We ran PET-OMat-S+D3(BJ) (machine-learned potential) on AlIn3PSb3 (R3m) (on the lattice of AlIn3AsSb3) and found that its bulk modulus K is 43 GPa.
When Fe1 Mn1 Ni5 Pd1 (P4/mmm) is calculated with GGA-PBEsol, the V/N is 11.3 Å^3/atom.
When ordered Sn0.0625Ge0.0625Si0.875 (P-4m2) is calculated with PW91, the calculated Eg is 0.33 eV.
We ran revTPSS on ordered Ba0.5Sr0.5RuO3 (Amm2) (remark: doubtful: it includes the strain energy of another functional's geometry) and found that its heat of formation is -1.70 eV/atom.